Computed values

| compound | system | method | ∠Cp–Mn–P [°] |
|---|---|---|---|
| gaseous MnCp(CO)2(PF3) | name: dicarbonyl(cyclopentadienyl)(trifluorophosphine)manganese | ωB97X-D3(BJ) | 123 |